DFT results

HSE06 hybrid DFT predicts that Cl-doped amorphous In-Ga-O (one Cl_O, In:Ga = 1:2) (4-fold O site, pre-defect Ga–O distances 1.88/1.94/2.03/2.07 Å) (remark: a learned potential made the glass; not checked against measurements; one site in one model; includes a lasting rearrangement of the glass) has a Fermi level, counted upwards from the conduction band minimum, at which the ion takes two electrons and parts into a neutral O vacancy and a distant ion (charge +1) of 0.09 eV. r2SCAN meta-GGA gives an As vacancy near the heterointerface of In0.5Al0.5As grown pseudomorphically on In0.5Ga0.5As(001) (9.5 angstroms inside the In0.5Ga0.5As from interface 2, at a site with 2 Ga and 2 In bonds) (remark: one site in one model; one charge is only metastable; not converged with the cell's size; the same calculation in HSE06 missed its lab check) a +1/-1 trap level above the In0.5Ga0.5As valence band edge of 0.48 eV, a 0/-1 trap level above the In0.5Ga0.5As valence band edge of 0.46 eV and a -1/-2 trap level above the In0.5Ga0.5As valence band edge of 0.87 eV. r²SCAN+rVV10 predicts that one H2 molecule in amorphous-phase Sc2O3 (guest in the most stable position of one cell, its centre 2.11 Å from the nearest atom of the empty glass, nearest guest–host pair H–O at 2.06 Å) (remark: not checked against measurements; a learned potential made the glass; bonds of the glass change; for the intact gas, which may also react with the glass) has an incorporation energy E_inc (free-gas reference, negative means bound) of 0.14 eV and a zero-point vibrational energy (ZPVE) correction to the solution energy of 0.14 eV. r2SCAN meta-GGA gives a Zn atom (bonded to 4 O; 3.87 Å from the defect) at an O vacancy (charge +2; the missing O was bonded to 2 Ga and 2 Zn; nearest metals Ga at 2.2 Å, Zn at 2.4 Å, Zn at 2.5 Å, Ga at 2.6 Å and Ga at 3.2 Å) in amorphous gallium-zinc oxide (1:1 Ga:Zn) (remark: such values missed their lab check; a learned potential made the glass) a QCC C_Q for Zn-67 of 17.4 MHz and an electric-field-gradient (EFG) asymmetry η of 0.46. r²SCAN + transition-state theory with a kT/h prefactor gives an O vacancy near the interface of SiO2 on Si-strained Si0.75Ge0.25(001) (5.7 Å into the amorphous SiO2 from interface 1, total charge 0, reaction: Si-Si + NH3 → Si-NH2 + H-Si) (remark: one path at one site in one model; an end point may not be fully relaxed; may include a change elsewhere in the stack; not checked against measurements) a log10 of the ZPE-corrected forward rate constant in s⁻¹ at 125 °C of -1.9, a log10 of the ZPE-corrected forward rate constant in s⁻¹ at 400 °C of 4.4, a common logarithm of the zero-point-corrected back-reaction rate in s⁻¹ at 125 °C of -16.6 and a common logarithm of the zero-point-corrected back-reaction rate in s⁻¹ at 400 °C of -4.3. HSE06 hybrid DFT predicts that interstitial P in MgAl2O4 spinel (space group Fd-3m) (remark: a lower state may be missing; the guest may have taken a host atom's site; not converged with the cell's size; the host's gap may be too narrow; this method missed its lab check) has a (1−/3−) charge transition level above the VBM of 5.61 eV and a (1−/3−) charge transition level below the CBM of 1.58 eV. HSE06-D3(BJ) on r²SCAN+rVV10 geometries predicts that a ZrSSe (S-Zr-Se from the bottom) on ZrSe2 bilayer sliding from AbC AbC to AbC BcA stacking (stacking notation starts at the bottom, capitals mark anions, common in-plane lattice imposed on the layers) (remark: not checked against measurements) has a shift in the vacuum electrostatic potential step, Δ(V_above − V_below) of -57.6 mV and a half the magnitude of the change in 2D out-of-plane polarization on switching of 0.255 pC/m. r2SCAN meta-GGA gives a freestanding 0.76 nm (111) film of cobalt monosilicide (CoSi) (space group P213) (non-symmetric slab of 12 atomic layers, top terminated by Co at 0.71 Å above the next Si plane, ordered N adsorbate layer at 3 atoms/nm² on that face) (remark: this method missed its lab check on elements' work functions; magnetic here, unlike the bulk, perhaps spuriously) an average work function of the top and bottom surfaces of 5.15 eV.